Q: What does r2SCAN give for platinum thallium silicide (Pt5TlSi) in P4/mmm, tetragonal?
A: The unscreened plasma energy of free electrons is 4.61 eV, the least unscreened plasma energy over polarisations is 4.00 eV, the plasmonic quality −ε1/ε2 at 633 nm is 0.01, the sunlight absorbed by an opaque piece is 38 %, the daylight through a 10 nm film is 17 % and the mean interband ε2 from 800 to 2500 nm is 37.

Task: estimate the r2SCAN result for tantalum nickel arsenide (TaNi7As2) in I4/mmm, tetragonal.
Answer: unscreened plasma energy of free electrons 2.92 eV, least unscreened plasma energy over polarisations 1.91 eV, lowest plasmon 18.20 eV, plasmonic quality −ε1/ε2 at 633 nm 0.20, sunlight absorbed by an opaque piece 39 % and daylight through a 10 nm film 19 %

Task: estimate the r2SCAN result for PtSbSe in P3m1, trigonal.
Answer: unscreened plasma energy of free electrons 5.55 eV, least unscreened plasma energy over polarisations 4.89 eV, lowest plasmon 19.29 eV, interband onset 0.41 eV, sunlight absorbed by an opaque piece 39 % and daylight through a 10 nm film 15 %

Task: estimate the r2SCAN result for intermetallic Sc3Mg2Ru in Cmmm, orthorhombic.
Answer: unscreened plasma energy of free electrons 2.41 eV, least unscreened plasma energy over polarisations 2.05 eV, lowest plasmon 12.24 eV, plasmonic quality −ε1/ε2 at 633 nm 0.05, sunlight absorbed by an opaque piece 44 % and daylight through a 10 nm film 25 %

Task: estimate the r2SCAN result for hafnium zirconium carbide (HfZrC2) in P4/mmm, tetragonal.
Answer: unscreened plasma energy of free electrons 3.31 eV, lowest plasmon 16.19 eV, sunlight absorbed by an opaque piece 52 %, daylight through a 10 nm film 33 %, width of hyperbolic range 0.00 eV and mean interband ε2 from 800 to 2500 nm 25

Task: estimate the r2SCAN result for intermetallic LaZrSn in P4/nmm, tetragonal.
Answer: unscreened plasma energy of free electrons 2.56 eV, least unscreened plasma energy over polarisations 1.39 eV, lowest plasmon 13.38 eV, sunlight absorbed by an opaque piece 52 %, daylight through a 10 nm film 25 % and width of hyperbolic range 0.00 eV

Q: What does r2SCAN give for tin phosphide (Sn2P) in Cmcm, orthorhombic?
A: The unscreened plasma energy of free electrons is 6.32 eV, the least unscreened plasma energy over polarisations is 5.36 eV, the lowest plasmon is 15.41 eV, the plasmonic quality −ε1/ε2 at 633 nm is 0.67, the sunlight absorbed by an opaque piece is 24 % and the daylight through a 10 nm film is 11 %.

Task: estimate the r2SCAN result for intermetallic ScRh6Ir in Fm-3m, cubic.
Answer: unscreened plasma energy of free electrons 7.14 eV, lowest plasmon 9.69 eV, plasmonic quality −ε1/ε2 at 633 nm 1.0, sunlight absorbed by an opaque piece 21 %, daylight through a 10 nm film 15 % and mean interband ε2 from 800 to 2500 nm 81

Q: What does r2SCAN give for intermetallic LuV6Sn6 in P6/mmm, hexagonal?
A: The unscreened plasma energy of free electrons is 2.06 eV, the least unscreened plasma energy over polarisations is 1.89 eV, the lowest plasmon is 16.89 eV, the sunlight absorbed by an opaque piece is 47 %, the daylight through a 10 nm film is 29 % and the width of hyperbolic range is 0.00 eV.

Task: estimate the r2SCAN result for intermetallic CoPt5Zn4 in P4/mmm, tetragonal.
Answer: unscreened plasma energy of free electrons 6.34 eV, plasmonic quality −ε1/ε2 at 633 nm 0.35, sunlight absorbed by an opaque piece 34 %, daylight through a 10 nm film 26 %, width of hyperbolic range 0.00 eV and mean interband ε2 from 800 to 2500 nm 33

Task: estimate the r2SCAN result for strontium copper phosphide (SrCu4P3) in P4/mmm, tetragonal.
Answer: unscreened plasma energy of free electrons 4.19 eV, lowest plasmon 16.48 eV, sunlight absorbed by an opaque piece 57 %, daylight through a 10 nm film 43 %, width of hyperbolic range 0.00 eV and mean interband ε2 from 800 to 2500 nm 8.9

Q: What does r2SCAN give for Ca2Au3Al4Si2 in Cmmm?
A: The unscreened plasma energy of free electrons is 5.22 eV, the least unscreened plasma energy over polarisations is 3.66 eV, the lowest plasmon is 14.26 eV, the plasmonic quality −ε1/ε2 at 633 nm is 0.39, the sunlight absorbed by an opaque piece is 41 % and the daylight through a 10 nm film is 46 %.

Task: estimate the r2SCAN result for intermetallic Pd9Ga2Sn in P4/mmm, tetragonal.
Answer: unscreened plasma energy of free electrons 4.26 eV, least unscreened plasma energy over polarisations 4.14 eV, plasmonic quality −ε1/ε2 at 633 nm 0.18, sunlight absorbed by an opaque piece 38 %, daylight through a 10 nm film 15 % and width of hyperbolic range 0.00 eV

Q: What does r2SCAN give for zinc antimonide (Zn6Sb) in P4/mmm, tetragonal?
A: The unscreened plasma energy of free electrons is 8.37 eV, the least unscreened plasma energy over polarisations is 8.17 eV, the lowest plasmon is 12.93 eV, the plasmonic quality −ε1/ε2 at 633 nm is 1.3, the sunlight absorbed by an opaque piece is 20 % and the daylight through a 10 nm film is 22 %.

Task: estimate the r2SCAN result for intermetallic Sc2HfZn8 in C2/m, monoclinic.
Answer: unscreened plasma energy of free electrons 3.77 eV, least unscreened plasma energy over polarisations 3.07 eV, lowest plasmon 13.54 eV, plasmonic quality −ε1/ε2 at 633 nm 0.02, sunlight absorbed by an opaque piece 40 % and daylight through a 10 nm film 23 %

Task: estimate the r2SCAN result for intermetallic BaMgZn2Al2 in P-3m1, trigonal.
Answer: unscreened plasma energy of free electrons 4.41 eV, least unscreened plasma energy over polarisations 3.77 eV, lowest plasmon 10.81 eV, sunlight absorbed by an opaque piece 39 %, daylight through a 10 nm film 14 % and width of hyperbolic range 0.00 eV

Task: estimate the r2SCAN result for intermetallic Ca5MgZn in P4/mmm, tetragonal.
Answer: unscreened plasma energy of free electrons 2.95 eV, least unscreened plasma energy over polarisations 2.48 eV, lowest plasmon 9.37 eV, plasmonic quality −ε1/ε2 at 633 nm 1.4, sunlight absorbed by an opaque piece 33 % and daylight through a 10 nm film 53 %

Q: What does r2SCAN give for intermetallic Y3Pd3Al2 in P63/mcm, hexagonal?
A: The unscreened plasma energy of free electrons is 3.23 eV, the least unscreened plasma energy over polarisations is 2.48 eV, the lowest plasmon is 13.40 eV, the plasmonic quality −ε1/ε2 at 633 nm is 0.23, the sunlight absorbed by an opaque piece is 42 % and the daylight through a 10 nm film is 31 %.

Q: What does r2SCAN give for Sr4Cu2Zn3 in C2/m?
A: The unscreened plasma energy of free electrons is 3.28 eV, the least unscreened plasma energy over polarisations is 2.74 eV, the lowest plasmon is 9.55 eV, the plasmonic quality −ε1/ε2 at 633 nm is 0.93, the sunlight absorbed by an opaque piece is 34 % and the daylight through a 10 nm film is 43 %.

Task: estimate the r2SCAN result for IrPdB in P21/m.
Answer: unscreened plasma energy of free electrons 5.10 eV, least unscreened plasma energy over polarisations 4.46 eV, lowest plasmon 21.10 eV, plasmonic quality −ε1/ε2 at 633 nm 0.14, sunlight absorbed by an opaque piece 42 % and daylight through a 10 nm film 28 %

Q: What does r2SCAN give for Sc3NiPd2 in P-3m1?
A: The unscreened plasma energy of free electrons is 6.36 eV, the least unscreened plasma energy over polarisations is 6.28 eV, the lowest plasmon is 11.29 eV, the plasmonic quality −ε1/ε2 at 633 nm is 0.49, the sunlight absorbed by an opaque piece is 39 % and the daylight through a 10 nm film is 52 %.

Task: estimate the r2SCAN result for eta-TiNi3 in P63/mmc, hexagonal.
Answer: unscreened plasma energy of free electrons 1.98 eV, least unscreened plasma energy over polarisations 1.88 eV, sunlight absorbed by an opaque piece 36 %, daylight through a 10 nm film 7 % and mean interband ε2 from 800 to 2500 nm 36

Task: estimate the r2SCAN result for MgCu2Zn3 in P63/mmc.
Answer: unscreened plasma energy of free electrons 7.77 eV, least unscreened plasma energy over polarisations 6.70 eV, lowest plasmon 12.55 eV, plasmonic quality −ε1/ε2 at 633 nm 0.91, sunlight absorbed by an opaque piece 23 % and daylight through a 10 nm film 19 %

Q: What does r²SCAN+rVV10 give for actinium mercury oxide (Ac2HgO2) in I4/mmm, tetragonal?
A: The unscreened plasma energy of free electrons is 3.50 eV, the least unscreened plasma energy over polarisations is 2.18 eV, the lowest plasmon is 2.01 eV, the width of clear window above plasmon is 0.03 eV, the sunlight absorbed by an opaque piece is 53 % and the daylight through a 10 nm film is 85 %.

Q: What does r2SCAN give for intermetallic MoRhPt in Imm2, orthorhombic?
A: The unscreened plasma energy of free electrons is 6.60 eV, the least unscreened plasma energy over polarisations is 4.49 eV, the sunlight absorbed by an opaque piece is 32 %, the daylight through a 10 nm film is 7 %, the width of hyperbolic range is 0.00 eV and the mean interband ε2 from 800 to 2500 nm is 43.

Q: What does r2SCAN give for intermetallic TmZn2 in Imma, orthorhombic?
A: The unscreened plasma energy of free electrons is 4.51 eV, the least unscreened plasma energy over polarisations is 4.00 eV, the lowest plasmon is 13.63 eV, the plasmonic quality −ε1/ε2 at 633 nm is 0.65, the sunlight absorbed by an opaque piece is 37 % and the daylight through a 10 nm film is 38 %.

Q: What does r2SCAN give for intermetallic Y2MgAg4Al3 in P-4m2, tetragonal?
A: The unscreened plasma energy of free electrons is 5.33 eV, the least unscreened plasma energy over polarisations is 4.73 eV, the lowest plasmon is 11.42 eV, the plasmonic quality −ε1/ε2 at 633 nm is 1.2, the sunlight absorbed by an opaque piece is 32 % and the daylight through a 10 nm film is 49 %.

Task: estimate the r2SCAN result for intermetallic In2Ga3Sn in C2/c, monoclinic.
Answer: unscreened plasma energy of free electrons 8.21 eV, least unscreened plasma energy over polarisations 7.61 eV, lowest plasmon 12.51 eV, plasmonic quality −ε1/ε2 at 633 nm 1.7, sunlight absorbed by an opaque piece 11 % and daylight through a 10 nm film 11 %

Task: estimate the r2SCAN result for intermetallic Ti5Ir6Cu in Immm, orthorhombic.
Answer: unscreened plasma energy of free electrons 3.99 eV, least unscreened plasma energy over polarisations 2.21 eV, lowest plasmon 13.30 eV, sunlight absorbed by an opaque piece 43 %, daylight through a 10 nm film 14 % and width of hyperbolic range 0.17 eV

Q: What does r2SCAN give for NaTl-type LiCd in Fd-3m?
A: The unscreened plasma energy of free electrons is 7.46 eV, the lowest plasmon is 2.68 eV, the width of clear window above plasmon is 0.00 eV, the plasmonic quality −ε1/ε2 at 633 nm is 5.1, the sunlight absorbed by an opaque piece is 19 % and the daylight through a 10 nm film is 69 %.

Q: What does r2SCAN give for intermetallic MgNiRuGa in Pmmm, orthorhombic?
A: The unscreened plasma energy of free electrons is 4.93 eV, the least unscreened plasma energy over polarisations is 3.97 eV, the lowest plasmon is 17.54 eV, the plasmonic quality −ε1/ε2 at 633 nm is 0.07, the sunlight absorbed by an opaque piece is 42 % and the daylight through a 10 nm film is 24 %.

Task: estimate the r²SCAN+rVV10 result for B2 thorium monotelluride.
Answer: unscreened plasma energy of free electrons 4.38 eV, lowest plasmon 15.74 eV, sunlight absorbed by an opaque piece 50 %, daylight through a 10 nm film 45 % and mean interband ε2 from 800 to 2500 nm 23